Computed values

Tersoff (force field) run on GeSi₄ (R3m, rhombohedral), uniaxially strained by +1.5% along [11-20] finished: total energy per atom referenced to zero strain = 2.037 meV per atom, longitudinal stress in uniaxial tension (+) or compression (−) = 2.132 GPa
GFN1-xTB (tight binding) run on Pb₄SnSe₅ (I4/mmm, tetragonal), +2% (001) biaxial strain, out-of-plane dimension fixed finished: total energy per atom referenced to zero strain = 17.04 meV per atom, average in-plane normal stress (+ tensile, − compressive) = 5.231 GPa
PW91 run on SnSi₃ (P3m1, trigonal), +1.6% (0001) biaxial strain, out-of-plane dimension fixed finished: total energy per atom referenced to zero strain = 6.328 meV per atom, average in-plane normal stress (+ tensile, − compressive) = 2.461 GPa
MACE-MPA-0 (machine-learned potential) run on Sr3CuFe2O6 (P4/mmm), +2.25% uniaxial strain along [100] finished: total energy per atom referenced to zero strain = 3.008 meV per atom, longitudinal stress in uniaxial tension (+) or compression (−) = 2.968 GPa
DFT-PBE run on Si₂GeSn (P-4m2, tetragonal), uniaxially strained by -1.6% along [110] finished: total energy per atom referenced to zero strain = 1.733 meV per atom, longitudinal stress in uniaxial tension (+) or compression (−) = -1.337 GPa
DFT-PBEsol run on TaNb₂P₃ (Fdd2, orthorhombic), +1.5% (001) biaxial strain, out-of-plane dimension fixed finished: total energy per atom referenced to zero strain = 10.48 meV per atom, average in-plane normal stress (+ tensile, − compressive) = 7.350 GPa
PET-MAD-S 1.6 (machine-learned potential) run on Ca₃PbF₈ (Cmmm, orthorhombic), -3% equibiaxial strain in (001) finished: total energy per atom referenced to zero strain = 11.59 meV per atom, average in-plane normal stress (+ tensile, − compressive) = -4.434 GPa
GFN1-xTB (tight binding) run on GaAlAs₂ (P3m1, trigonal), +3% equibiaxial strain in (0001) finished: total energy per atom referenced to zero strain = 15.49 meV per atom, average in-plane normal stress (+ tensile, − compressive) = 3.284 GPa
PET-OMat-S (machine-learned potential) run on Al₃AsSb₂ (P-4m2, tetragonal), uniaxially strained by +2.25% along [001] finished: total energy per atom referenced to zero strain = 2.529 meV per atom, longitudinal stress in uniaxial tension (+) or compression (−) = 1.323 GPa
PET-OMAD-S (machine-learned potential) run on SnSi₃Ge₄ (Amm2, orthorhombic), +1.2% equibiaxial strain in (001) finished: total energy per atom referenced to zero strain = 2.021 meV per atom, average in-plane normal stress (+ tensile, − compressive) = 1.171 GPa
rev-vdW-DF2 run on TiPt₄Te₆Se₄ (P3m1, trigonal), +2.4% (0001) biaxial strain, out-of-plane dimension fixed finished: total energy per atom referenced to zero strain = 14.80 meV per atom, average in-plane normal stress (+ tensile, − compressive) = 3.966 GPa
Stillinger-Weber (force field) run on Zn₄S₃Se (P3m1, trigonal), uniaxially strained by -1% along [11-20] finished: total energy per atom referenced to zero strain = 0.496 meV per atom, longitudinal stress in uniaxial tension (+) or compression (−) = -0.771 GPa
DFT-PBE run on HfZrO₄ (P-4m2, tetragonal), +2.4% (100) biaxial strain, out-of-plane dimension fixed finished: total energy per atom referenced to zero strain = 12.67 meV per atom, average in-plane normal stress (+ tensile, − compressive) = 7.139 GPa
MACE-MPA-0 (machine-learned potential) run on SbP4TaO10 (Pc), -0.5% biaxial strain in the (010) plane finished: total energy per atom referenced to zero strain = 0.161 meV per atom, average in-plane normal stress (+ tensile, − compressive) = -0.322 GPa
PET-OMat-S (machine-learned potential) run on CoAl (P213), +3.6% biaxial strain in the (111) plane, other dimensions held finished: total energy per atom referenced to zero strain = 31.61 meV per atom, average in-plane normal stress (+ tensile, − compressive) = 10.62 GPa
SevenNet-l3i5 (machine-learned potential) run on Ni₂Au₂In₃Sn₃ (P3m1, trigonal), +1.6% equibiaxial strain in (10-10) finished: total energy per atom referenced to zero strain = 2.588 meV per atom, average in-plane normal stress (+ tensile, − compressive) = 1.201 GPa